Calculated properties

hybrid DFT (HSE06) gives Ge replacing La paired with Y replacing La in hexagonal La2O3 (in its lowest form at each charge) (remark: not checked against measurements) a change in formation energy at a hydrostatic volume change of -1.5% (charge +1, Fermi level at the valence band top) of -55 meV, a change in formation energy at a hydrostatic volume change of +1.5% (charge +1, Fermi level at the valence band top) of 32 meV, a change in formation energy at -2% biaxial strain in the (001) plane (charge +1, Fermi level at the valence band top) of -663 meV, a change in formation energy at +2% biaxial strain in the (001) plane (charge +1, Fermi level at the valence band top) of 564 meV, a change in formation energy at -1% strain under uniaxial stress along [100] (charge +1, Fermi level at the valence band top) of -23 meV and a change in formation energy at +1% strain under uniaxial stress along [100] (charge +1, Fermi level at the valence band top) of 57 meV.
DFT (r2SCAN) gives BaF2 (space group Fm-3m, #225) (fluorite-type structure, in tension along [111], other stresses relaxed) a true tensile stress (at 15% tensile strain) of 6.16 GPa, a true tensile stress (at 17.5% tensile strain) of 6.05 GPa and a true tensile stress (at 20% tensile strain) of 5.77 GPa.
PBEsol ΔSCF on r2SCAN geometries predicts that a substitutional Pt dopant paired with a substitutional Sb dopant in Si-I (charge +1, atom: Si with 1 Pt at 2.34 Å and 3 Si at 2.35 to 2.38 Å, 2.3 Å from the defect) (remark: such values missed their lab check; one k-point can split like atoms by about 0.3 eV; the frozen core may make Si's shifts 10 to 20% too large; less sure, as charge may have moved towards the hole) has a core-level Si 2p binding-energy shift (relative to the perfect crystal) of 0.39 eV.
r2SCAN on r2SCAN+rVV10 geometries predicts that a Ru atom (bonded to 4 O) of intact adsorbed RuO4 on (100) surface of Si0.5Ge0.5 with each dimer capped by OH at silicon and H at germanium, the groups alternating sides along the row (coverage 0.82 per nm²) (remark: one random arrangement of the alloy; at best metastable, as a reacted form is lower; a bond of the surface opens; less sure, as electrons probably drifted into a level that the hole pulls down) has a Bader charge of Ru (with the core hole, counting its charge) of 1.46 e and an adsorbate's gain of Bader electrons with the core hole (which overstates the charge transfer) of 0.68.
ωB97X-D3(BJ) predicts that the gas-phase protonolysis TS for W(CH3)5(NH2) + NH3 → W(CH3)4(NH2)2 + CH4 (singlet path) has a W-C distance (breaking bond) of 2.52 Å, a W-C Mayer bond order (breaking bond) of 0.53, a H-N distance (breaking bond) of 1.34 Å, a H-N Mayer bond order (breaking bond) of 0.37, a W-N distance (forming bond) of 2.17 Å and a W-N Mayer bond order (forming bond) of 0.73.
hybrid DFT (HSE06) predicts that Cl on O's site next to Mg on Zr's site in monoclinic ZrO2 (space group P21/c) (charge -2, spin 1/2, on the O site with 3 Zr at a mean 2.09 Å, about C1 symmetry) has a net spin on all the Cl atoms of 0.01 electrons, a net spin on all the Mg atoms of 0.00 electrons, a net spin on all the O atoms of 0.29 electrons and a net spin on all the Zr atoms of 0.70 electrons.
r2SCAN+rVV10 predicts that the etch step (*O)2SiCl2 + Cl2(g) → (*O)SiCl3 + *OCl (Cl2 breaking the Si-O back bond; once the site has reacted with 1 HCl) on α-cristobalite SiO2(101) surface with 4.9 single silanols/nm² (1.63 nm² cell) (remark: this method missed its lab check on barriers; a lower path may exist) has an activation barrier (from the adsorbed state) of 2.87 eV, a transition-state energy (relative to the separated reactants) of 2.48 eV, a reverse barrier of 1.27 eV and an overall barrier (largest rise from any state to a later one) of 2.87 eV.
DFT (r2SCAN) gives an In atom (bonded to 5 O; 3.98 Å from the defect) at interstitial H (charge -1; as H on metal; nearest metals Zn at 1.6 Å, In at 2.0 Å, In at 2.7 Å, Ga at 3.1 Å and In at 3.4 Å) in amorphous In-Ga-Zn oxide (In:Ga:Zn = 3:1:1) (remark: not checked against measurements; a learned potential made the glass; usually not the lowest form at this charge; without the cell's charged background, about 0.2 eV higher per unit of positive charge; with the core hole its sign may differ) an initial-state In 1s binding-energy shift (relative to its element's mean in the defect-free film) of 0.24 eV and an initial-state In 1s binding-energy shift (relative to the same atom without the defect) of -0.08 eV.
r2SCAN+rVV10 gives the band of the less bonded N-H stretch of hydrogen-bonded NH2 bonded to Al (one mode per cell) at the reacting site after the step N-H* + HfCl4 → N-HfCl3* + HCl on (NH2 + H)/AlN(10-10) at full coverage (one NH2 atop each surface Al, one H atop each surface N) (0.9 nm² cell) (remark: noisy force constants; the product may have lower forms) a Cartesian force constant between the bond's two atoms (along the bond) of 42.1 eV/Å².
DD-PBE0 gives Cl at an interstitial site in low-density amorphous InGaZnO4, ρ = 4.75 g cm⁻³ (mean over sites) (remark: a learned potential made the glass; not checked against measurements; a lower hop is often missed; one hop doesn't show how mobile it is) a lowest single-hop barrier (charge -1, Cl moves to another place) of 0.84 eV.
DFT (r2SCAN) predicts that Ti replacing Ga in zinc-blende GaAs (space group F-43m, #216) (neutral, 1 unpaired electron) has a displacement of Ti from the lattice site of 0.01 Å.
LAK on r2SCAN geometries predicts that an O atom (bonded to 2 In and 1 Ga; 3.18 Å from the defect) at interstitial H (charge +1; as a hydroxyl; nearest metals Ga at 2.5 Å, In at 2.6 Å, In at 2.6 Å, In at 2.8 Å and Zn at 3.2 Å) in amorphous 2:3:1 indium-gallium-zinc oxide (remark: such values missed their lab check; a learned potential made the glass; includes a lasting rearrangement of the glass) has a quadrupole coupling C_Q of ¹⁷O of 4.96 MHz.
r2SCAN+rVV10 gives the band of the bend of OH bonded to Hf and three Mg (one mode per cell) at the reacting site after the step O-H* + Hf(NMe2)4 → O-Hf(NMe2)3* + HNMe2 on hydroxylated MgO(111) at a bridging-OH coverage of 13.1 per nm² (0.9 nm² cell) (remark: such values missed their lab check in r2SCAN+rVV10; the product may have lower forms) a harmonic wavenumber of 831 cm-1 and a harmonic wavenumber with D in place of H of 607 cm-1.
DFT (PBEsol) gives the band of the O-H stretch of hydrogen-bonded OH bonded to two Al (the higher in wavenumber of 2 such; one mode per cell) at the reacting site before the step O-H* + O-HfCl3* → (O)2HfCl2* + HCl (earlier: HfCl4 binds at O-H and loses Cl as HCl) on surface-hydroxylated α-Al2O3(0001) with bridge-bonded OH at an areal density of 15.3 nm⁻² (1.4 nm² cell) (remark: such values missed their lab check in r2SCAN+rVV10) a harmonic wavenumber of 3522 cm-1.
HSE06-D3(BJ) on r2SCAN+rVV10 geometries predicts that one Ne atom on free-standing monolayer h-BN with a 16-atom hole (four rings, fused as in pyrene) whose 10 rim atoms each carry one H (the relaxed defect's two sides differ, and one is called the upper, in its physisorption well on the way in from above) has a computed gap between the filled and empty levels at Γ (in a periodic sheet of 122 atoms) of 5.78 eV.
TASK gives hydrogen interstitial near the interface between orthorhombic Hf0.5Zr0.5O2(100) and amorphous Al2O3 (3.6 Å into the amorphous Al2O3 from interface 1, bonded to 1 O at charge +1, bonded to 2 Al at charge -1) (remark: one site in one model; a metastable level in HSE06; includes a wider rearrangement of the stack; the same calculation in HSE06 missed its lab check) a transition level above valence band of orthorhombic Hf0.5Zr0.5O2 (+1/0) of 5.14 eV.